First-principles data

compound, system, functional, remark, ΔE_ads for the molecularly adsorbed state (negative = stable) [eV]
amorphous SiO₂ with 4.1×10¹⁴ OH/cm², "RuO4 adsorbed on a full inhibitor layer of butanoic acid (bound by nPrCOOH + OH* → C4H7O2* + H2O; 3.4 per nm²), less one molecule per cell,, A = 1.45 nm² per cell", rev-vdW-DF2//r²SCAN+rVV10, not checked against measurements; one patch of a glass that a learned potential made; the slab has a lower form, -0.38
clean Ru(0001), "(cyclopentadienyl)tris(dimethylamido)hafnium adsorbed on a full inhibitor layer of methanethiol (bound by MeSH → CH3S* + ½ H2; 6.3 per nm²), A = 1.57 nm² per cell", rev-vdW-DF2//r²SCAN+rVV10, not checked against measurements, -0.55
bare W(110), "HfCl4 adsorbed on a full inhibitor layer of C6H6 (bound by C6H6 → C6H5* + ½ H2; 2.7 per nm²), less one molecule per cell,, 1.48 nm² cell", optB88-vdW//r²SCAN+rVV10, not checked against measurements, -2.54
"amorphous Si3N4 with 4.3 NH2 and 4.3 NH per nm², carrying the product of Ru(tmm)(CO)3 → Ru(tmm)(CO)2* + CO", "H2 adsorbed, A = 1.16 nm² per cell", r²SCAN+rVV10, not checked against measurements; one patch of a glass that a learned potential made; the slab has a lower form, -0.10